With r²SCAN, we obtain for Ge6 La1 Mn4 (No. 8) a log moment slope with log volume of 1.27 and a hydrostatic bulk modulus of 60.2 GPa. Calculations on Sr12Au6Al (Im-3) with r²SCAN (remark: metallic, and in good metals electrons carry most of the heat) yield a bulk over shear modulus of 2.75, a longitudinal sound speed of 2.43 km/s, a transverse sound speed of 1.20 km/s, a mean sound speed of 1.35 km/s, a Debye temperature of 121 K and a minimum lattice thermal conductivity of 0.25 W/(m K).